| Formula | Case | Method | Remark | ΔE above the lowest-energy configuration found for the same film [meV per cation] | Vacuum level offset ΔE_vac (positive polar face minus negative polar face) [eV] |
|---|---|---|---|---|---|
| Pca2_1 Hf0.5Zr0.5O2 (001) slab in vacuum (4 cation layers) | polar axis c, Hf and Zr in alternate planes, 1×2 cell, with 1 × (O²⁻ added on the positive face and O²⁻ taken off on the negative face) per 53 Å² cell | r2SCAN+rVV10 | not checked against measurements; it may have no barrier to the lower form; only metastable | 150 | -0.27 |